When Y2O3 (Ia-3) is measured, the formation enthalpy is -1905.3 kJ/mol (298 K).
Task: estimate the r2SCAN+rVV10 result for C-type yttrium sesquioxide (remark: doubtful: it includes the strain energy of another functional's geometry).
Answer: formation energy -3.98 eV per atom

Task: estimate the PBEsol result for SeTe8 (space group C2, monoclinic).
Answer: formation energy -0.01 eV per atom

Q: What does LDA give for Ru5Ta3W2 (space group P4/mmm, tetragonal)?
A: The formation energy is -0.07 eV per atom.

Q: What does LAK give for Ti3AlN (space group Pm-3m)?
A: The formation energy is -0.97 eV per atom.